DFT results

EuPaAs2 (R-3m) by r2SCAN+rVV10 → Eu spin moment magnitude (with SOC) 6.69 μB, Pa spin moment magnitude (with SOC) 0.36 μB
MgAl2TeSe3 (P1) by r2SCAN+rVV10 → electron mass 5° off the [110] direction 0.27 m₀, electron mass 2° off the [1−10] direction 0.43 m₀, m_e* (5° from c*) 0.56 m₀
Sr2LaPd (P4/nmm) by r2SCAN → mass density 4.15 g/cm^3
Tb2ErN3 (P-3m1) by r2SCAN → closest Er–N contact distance 2.43 Å, closest Tb–N contact distance 2.45 Å
BaCu(CO3)2 (P-1) by r2SCAN → density of states effective mass for electrons 16 m₀, N_c at 300 K 1.6e+21 per cm³, energy difference from the first conduction band to the next with the same spin 3.02 eV, hole eff. mass 3.6 m₀, effective hole mass for density of states calculations 4.3 m₀, N_V (300 K) 2.3e+20 per cm³
Sn6SiO8 (P63mc) by r2SCAN → mass density 5.24 g/cm^3
Ag2Mn3V3O12 (C2/c) by r2SCAN+U → 4d-projected electron count per Ag site in the occupied bands 9.9, occupied Ag 4d band centre relative to the VBM -2.25 eV, 3d-projected electron count per Mn site in the occupied bands 5.0, occupied Mn 3d band centre relative to the VBM -3.27 eV, 3d-projected electron count per V site in the occupied bands 2.9, occupied V 3d band centre relative to the VBM -4.72 eV
RbPtTeO6 (P312) by r2SCAN → closest Te–O contact distance 1.95 Å, closest Pt–O contact distance 1.98 Å, closest Rb–O contact distance 2.89 Å
MnCrF5 (C2/c) by r2SCAN+U → CBM effective mass 2.30 m₀
K2TcI2Cl4 (C2/m) by r2SCAN+rVV10 → average on-site plus induced spin moment μ_s per Tc 3 μB
Sc4BiSbTe2 (P2/m) by r2SCAN+rVV10 → imaginary part of the dielectric constant due to interband transitions at 0.5 eV 5.0, imaginary part of the dielectric constant due to interband transitions at 0.75 eV 3.9, imaginary part of the dielectric constant due to interband transitions at 1 eV 5.3, imaginary part of the dielectric constant due to interband transitions at 1.25 eV 7.4, imaginary part of the dielectric constant due to interband transitions at 1.5 eV 8.1, imaginary part of the dielectric constant due to interband transitions at 2 eV 9.0
Sr2AgGa4Ge3 (P-4m2) by r2SCAN → reflectivity (450 nm) 56 %, reflectivity (550 nm) 59 %, reflectivity (633 nm) 64 %, reflectivity (650 nm) 64 %
C6H4N2O4 (P21/c) by r2SCAN+rVV10 → first-order pressure coefficient of the electronic gap -171 meV/GPa, calculated V(dE_g/dV) 2.65 eV, calculated derivative of the smallest direct gap with respect to ln V 2.54 eV, bulk modulus 15.4 GPa
copper magnesium tin selenide (P-42m) by r2SCAN → bulk/shear modulus ratio 2.63, compressional wave velocity 4.20 km/s, transverse sound velocity 2.11 km/s, mean sound speed 2.37 km/s, Debye temp. 244 K, κ_ph,min 0.56 W/m-K
BaLaCl4 (C2/c) by r2SCAN+rVV10 → V_zz at the Ba nucleus 5.83 ×10²¹ V/m², EFG asymmetry (Ba) 0.32, Ba NQCC (absolute value) 33.3 MHz, frequency of the uppermost Ba NQR line 16.9 MHz, V_zz at the La nucleus -7.81 ×10²¹ V/m², EFG asymmetry (La) 0.25
Ca6Rh5O15 (R32) by r2SCAN → cell volume per atom 12.4 Å3/atom
SrLa2YRu (P4/mmm) by r2SCAN → CIELAB lightness 75, CIELAB red-green coordinate a* -2, b* coordinate in CIELAB colour space -4, metric chroma C*_ab 4
Fr2KHoCl6 (Fm-3m) by r2SCAN+rVV10 → CBM effective mass 0.39 m₀
TcBr3Cl (Cc) by HSE06 → calculated band gap 2.40 eV
RbCuAuBr6 (P1) by r2SCAN+U+rVV10 → Bader partial charge averaged over Rb sites 0.87 e, Bader partial charge averaged over Cu sites 0.75 e, Bader partial charge averaged over Au sites 0.54 e, Bader partial charge averaged over Br sites -0.36 e
copper chromium thiophosphate (P2_1/c) by r2SCAN+rVV10 → closest P–S contact distance 2.01 Å, closest Cu–S contact distance 2.19 Å, closest Cr–S contact distance 2.43 Å
cesium tetragermanate (P6_3/m) by r2SCAN → density of states effective mass for electrons 0.38 m₀, N_c at 300 K 5.9e+18 per cm³, spacing of the two lowest CBs 1.84 eV, hole eff. mass 3.6 m₀, effective hole mass for density of states calculations 7.9 m₀, N_V (300 K) 5.6e+20 per cm³
Mg2CdOsO6 (R3) by r2SCAN → local magnetic moment on Os 0.93 μB
SrPt2InSi (P4/nmm) by r2SCAN → bulk modulus B_0 110 GPa